Computed values

Au3Ga in P63/mmc, hexagonal by r2SCAN meta-GGA → density 15.91 g cm⁻³, signed distance to the hull of all other phases (positive above) 81 meV atom⁻¹, atomization energy per atom 3.31 eV per atom, density of states at the Fermi level 0.34 per eV per atom
AcLaS3 in Pnma, orthorhombic by r2SCAN+rVV10 → density 5.84 g cm⁻³, signed distance to the hull of all other phases (positive above) -7 meV atom⁻¹, atomization energy per atom 6.01 eV per atom
CuBe3S4 in Pmm2 by derived from the RPA on formation and cohesion (on PBEsol's orbitals) → formation energy per sulfur atom in the random phase approximation -1.93 eV
InO6Sr2Ta in Fm-3m, cubic by r2SCAN meta-GGA → total magnetic moment per atom 0.00 μB/atom
Li2Ni3F12 in P312 by r2SCAN meta-GGA → formation energy per atom -2.17 eV per atom
MgMnNi2Sb2 in I-42d by r2SCAN meta-GGA → largest local moment 3.93 Bohr magnetons, spontaneous magnetization 0.42 T, modulus of the electron spin polarization P(E_F) 20 %, E(lowest non-FM order) − E(FM) 47 meV per magnetic atom
CuCdMnSe6 in Pc by r2SCAN meta-GGA → largest local moment 3.83 Bohr magnetons, spontaneous magnetization 0.00 T, E(lowest non-FM order) − E(FM) -4 meV per magnetic atom
Be2Br11Tl3 in R32, rhombohedral by r2SCAN+rVV10 → total magnetic moment per atom 0.00 μB/atom